First-principles data

r²SCAN on r²SCAN+rVV10 geometries gives a slab model of the monoclinic ZrO2 (-111) surface (P21/c, free-standing, 5 cation layers) (after adsorption of 3 HCl per 44 Å² on each of the two surfaces) (remark: not checked against measurements) a specific surface energy (mean of both faces, relative to the crystal and free HCl at 0 K) of -0.28 J/m^2, an energy measured from the monoclinic (P21/c) bulk and a reservoir of free HCl at 0 K of -77.5 meV per cation and a reaction energy per HCl taken up by the bare film (negative if exothermic) of -1.311 eV. r²SCAN+rVV10 predicts that the reaction BH3(g) + H* → BH2* + H2(g) (exchange with a surface group; the two bonds swap partners) at a surface Si atom that is rebonded to a step on stepped Si(001)-2x1:H surface, SB steps, rebonded edge structure (cell cross-section 4.73 nm² parallel to the surface) (remark: the saddle covers only a later part of the step) has a transition-state interatomic distance of the B–Si bond made in the reaction of 1.97 Å, a TS distance between the two H atoms that become bonded of 0.75 Å, a transition-state interatomic distance of the B–H bond broken in the reaction of 2.17 Å, a transition-state interatomic distance of the Si–H bond broken in the reaction of 2.95 Å and a lower-bound estimate of the transition structure's imaginary frequency of 245 cm⁻¹. LAK predicts that CrB-type calcium monosilicide [No. 63] (remark: not checked against measurements) has a ballistic conductance per unit area across the (001) plane of 0.260 ×10¹⁵ S/m², a ballistic conductance per unit area across the (100) plane of 0.207 ×10¹⁵ S/m², a ballistic conductance per unit area across the (010) plane of 0.140 ×10¹⁵ S/m², a ballistic conductance per unit area across the (110) plane of 0.204 ×10¹⁵ S/m², a ballistic conductance per unit area across the (101) plane of 0.244 ×10¹⁵ S/m² and a ballistic conductance per unit area across the (011) plane of 0.249 ×10¹⁵ S/m². r²SCAN on r²SCAN+rVV10 geometries gives an N atom (in C6H18N3Zr; bonded to 2 C and Zr) of the adsorbed product of the step O-H* + Zr(NMe2)4 → O-Zr(NMe2)3* + HNMe2 on monoclinic HfO2(-111) hydroxylated to 2.3 bridged and 2.3 terminal OH groups/nm² (adsorption density 0.76 nm⁻²) (remark: the product may have lower forms) a ground-state partial charge on N from Bader analysis of -1.30 e, an atoms-in-molecules (AIM) charge on N with the core vacancy present and its charge counted of -1.21 e and a Bader electrons gained by the adsorbate upon core-hole creation (overestimates the charge transfer) of 0.21. r2SCAN gives an O atom (bonded to 3 In and 1 Zn; 3.88 Å from the defect) at an O vacancy holding one H (charge +1; as H on metal; the missing O was bonded to 4 In; nearest metals In at 2.2 Å, In at 2.3 Å, In at 2.5 Å, In at 2.7 Å and Zn at 2.9 Å) in amorphous In-Zn oxide (In:Zn = 5:1) (remark: not checked against measurements; a learned potential made the glass; without the cell's charged background, about 0.2 eV higher per unit of positive charge; with the core hole its sign may differ) an initial-state O 1s core-level shift (CLS) from the mean O binding energy in the defect-free film of 0.20 eV and an initial-state O 1s core-level binding energy shift relative to the same atom in the defect-free structure of 0.05 eV. G0W0@r²SCAN + r²SCAN relaxation energies predicts that substitutional H on the Ge site in GeSi3 [No. 115] (atomically ordered alloy) (remark: a less sure level; not converged with the cell's size; not checked against measurements) has a (0/-1) CTL above the VBM of 0.80 eV. optB88-vdW//rev-vdW-DF2 gives the reaction Ru(MeCp)2(g) + 24 H2O(g) → Ru(s) + 12 CO2(g) + 31 H2(g) (remark: this method missed its lab check, putting depositions too far uphill) a ΔE_el for the reaction of 9.58 eV, a Δ_rG at 200 °C, p_i = 1 bar for every gas of -4.92 eV, a Δ_rG at 300 °C, p_i = 1 bar for every gas of -6.82 eV and a Δ_rG at 400 °C, p_i = 1 bar for every gas of -8.79 eV. PBEsol on HSE06 geometries gives Mn on Ga's site in InGaZnO4 [P2/m] (Ga and Zn ordered in rows, charge 0, spin 2, about Cs symmetry, nucleus: Mn with 5 O at 1.90 to 1.97 Å, part of the defect and with the most spin) (remark: transition-metal guests' couplings missed their lab check; the orbital term is left out, and may be large) an isotropic part of the manganese-55 hyperfine interaction of -114 MHz and an axial hyperfine constant b(⁵⁵Mn) (A∥ = A_iso + 2b) of -30.3 MHz. r2SCAN gives a stack of amorphous HfO2 and amorphous SiO2 between TiN(001) electrodes with 1.7 more O per nm² (remark: one small model of the interface) a net electron gain of the electrode per interface area, Bader partitioning of -2.33 per nm². ωB97M-V/SMD//B3LYP-D4 with no outer waters predicts that C3H8NO3⁺ in aqueous solution (singlet, protonated at alcohol O, amine N and carboxyl O; ligand, in any protonation state: L-serinate) has a most negative donor atom charge (IAO) of -0.65 e and a most positive IAO partial charge among the hydrogen atoms of 0.441 e. ωB97M-V//ωB97X-D3(BJ) (ωB97X-V for some structures) gives the gas-phase reaction MoOF4 + HOSiH2OSiH2OH → Mo(OSiH2OSiH2OH)(OH)F4 (second reactant: a molecular model of a pair of neighbouring silanols; surface modeled: silica) (remark: not checked against measurements; a proton relay through the neighboring OH wasn't searched, and can be far lower) an enthalpic barrier at 298 K from infinitely separated reactants along the singlet reaction path of 83.5 kJ mol⁻¹. LAK on r²SCAN geometries gives an O atom (bonded to 2 In and 2 Ga; 3.30 Å from the defect) at an O vacancy (charge 0; the missing O was bonded to 1 In, 1 Ga and 1 Zn; nearest metals Ga at 1.4 Å, Zn at 2.0 Å, In at 2.0 Å, In at 3.3 Å and Zn at 3.4 Å) in a-In–Ga–Zn–O with cation ratio In:Ga:Zn = 2:3:1 (remark: such values missed their lab check; a learned potential made the glass) a nuclear quadrupole coupling constant C_Q of ¹⁷O of 1.86 MHz. HSE06 on r²SCAN+rVV10 geometries predicts that monoclinic P21/c Hf0.5Zr0.5O2 doped with 6.25% Ge on the cation sites (epitaxial constraint: polar phase (111), biaxial strain +1%, orientation of lowest energy for this phase, 1 SQS, Hf15Zr15Ge2O64) (remark: not checked against measurements; the monoclinic phase is strongly distorted) has a relative energy (polar Pca2_1 film = 0) of 6.8 meV per formula unit. r²SCAN+rVV10 gives the reaction OH(surface) + 1/2 Cl2(g) → Cl(surface) + 1/2 O2(g) + 1/2 H2(g) on hydroxylated β-Ga2O3(010) surface (5.8 terminal OH nm⁻², 5.8 bridging OH nm⁻²) after substitution of Cl for 5.8 OH nm⁻² (simulation cell with a 1.37 nm² cross-section parallel to the surface) (remark: not checked against measurements) a mean reaction energy between zero coverage and this coverage of 1.15 eV. r²SCAN-D4//ωB97X-D3(BJ) predicts that the electron-induced dipolar dissociation of gaseous V(SiH3)Cl3 into Cl⁻ and rearranged V(SiH3)Cl2⁺ (remark: not checked against measurements) has a thermochemical threshold E_th(0 K) of 7.69 eV. LAK on r²SCAN geometries predicts that a Ga atom (bonded to 4 O; 3.99 Å from the defect) at an O vacancy (charge +2; the missing O was bonded to 1 In, 1 Ga and 2 Zn; nearest metals Zn at 2.4 Å, In at 2.4 Å, Zn at 2.6 Å, Ga at 2.8 Å and Ga at 3.6 Å) in a-In–Ga–Zn–O with cation ratio In:Ga:Zn = 1:1:2 (remark: such values missed their lab check; a learned potential made the glass; includes a lasting rearrangement of the glass) has a gallium-71 quadrupolar coupling C_Q of 10.6 MHz. binary-encounter-Bethe (BEB) theory on Hartree-Fock orbitals with an ωB97M-V threshold gives gaseous IO2 (name: iodine dioxide) (remark: not checked against measurements; its ionization threshold is unsure) a total electron impact ionisation cross-section at 100 eV of 6.54 Å², a total electron impact ionisation cross-section at 200 eV of 5.44 Å², a total electron impact ionisation cross-section at 500 eV of 3.32 Å² and a total electron impact ionisation cross-section at 1000 eV of 2.04 Å². r2SCAN predicts that interstitial H adjacent to substitutional B on the Si site in sinoite (disilicon dinitride oxide) (in the q = 0 charge state) (remark: such values missed their lab check) has a Si 2p binding energy shift relative to defect-free bulk in the initial-state approximation (single atom 2.9 Å from the defect centre) of -0.13 eV, a Si 2p binding energy shift relative to defect-free bulk in the initial-state approximation (single atom 3.1 Å from the defect centre) of -0.04 eV, an average change in nitrogen 1s binding energy from its perfect-crystal value for 2 atoms 3.1 Å from the defect center (initial-state approximation) of -0.11 eV, a Si 2p binding energy shift relative to defect-free bulk in the initial-state approximation (single atom 3.2 Å from the defect centre) of -0.11 eV, a Si 2p binding energy shift relative to defect-free bulk in the initial-state approximation (single atom 3.4 Å from the defect centre) of -0.04 eV and a N 1s binding energy shift relative to defect-free bulk in the initial-state approximation (single atom 3.5 Å from the defect centre) of 0.12 eV. PBEsol gives Ru at the Σ5 (210)[001] symmetric tilt grain boundary in fcc Cu (substituting for Cu, 3.5 solute atoms per nm²) (remark: the functionals differ on the solute's moment) a magnetic moment of the Ru solute of 0.00 Bohr magnetons. r²SCAN + spin-orbit coupling + a Boltzmann size-effect model predicts that beta-MgPd3 [Pm-3m] (averaged over orientations, single crystal with fully diffuse surfaces) (remark: not checked against measurements; its bulk resistivity comes from a calculation that missed its lab check) has an electrical resistivity as a 5 nm thin film at 295 K of 18.7 μΩ cm, an electrical resistivity as a 10 nm thin film at 295 K of 14.2 μΩ cm, an electrical resistivity as a 20 nm thin film at 295 K of 11.6 μΩ cm and an electrical resistivity as a 50 nm thin film at 295 K of 9.96 μΩ cm. ωB97X-D3(BJ) predicts that the ligand-exchange pathway from GaF3 + SiH2Cl2 to GaClF2 + SiH2ClF in the gas phase has a length of the new gallium–chlorine bond in the first reaction product of 2.09 Å, a first-product Mayer bond order for the newly created Ga–Cl bond of 1.22, a first product's Hirshfeld charge on gallium of 0.72 e, a Si-F distance (new bond, second product) of 1.59 Å, a second-product Mayer bond order for the newly created Si–F bond of 1.11 and a Si Hirshfeld charge (product 2) of 0.44 e. r2SCAN predicts that interstitial H adjacent to substitutional Fe on the Ga site in wurtzite gallium nitride (charge 0, Cs symmetry, local vibrational mode: the 3rd highest of 4, a bend or wag of H across its bond to N) has a harmonic vibrational frequency of 866 cm⁻¹ and a harmonic wavenumber after ¹⁴N → ¹⁵N isotope substitution at an N site 1.03 Å from the defect H atom of 862 cm⁻¹. PBEsol gives NiCuSb2 [No. 164] (after r2SCAN structural relaxation) a ballistic conductance per unit area across the (0001) plane of 0.574 ×10¹⁵ S/m², a ballistic conductance per unit area across the (10-10) plane of 0.712 ×10¹⁵ S/m², a ballistic conductance per unit area across the (11-20) plane of 0.726 ×10¹⁵ S/m² and a ballistic conductance per unit area across the (10-11) plane of 0.654 ×10¹⁵ S/m². r²SCAN+rVV10 predicts that a free-standing (101) film of 6 cation layers cut from rutile (P42/mnm) TiO2 (2×1 cell, with 2 NH3 taken up on each face per 50 Å² cell) (remark: not checked against measurements) has a specific surface energy (mean of both faces, relative to the crystal and free NH3 at 0 K) of 0.54 J/m^2.